Computed values

crystal, symmetry, system, functional, remark, "direct multiphonon-emission cross section for valence-band hole capture at room temperature, q = +1 [cm²]"
monoclinic HfO2, P21/c, "Te on O's site, on the O site with 3 Hf neighbours at a mean 2.08 Å, net spin 0 μB at charge +2 and 1 μB at charge +1", DD-r2SCAN + one-dimensional multiphonon theory with HSE06 coupling, "it has rearranged away from the named sites; a lower electronic state was found; one charge is never the lowest (negative U); the host also self-traps holes; depends on where the coupling is taken; such values missed their lab check badly, and real capture can be far faster", 1.3e-24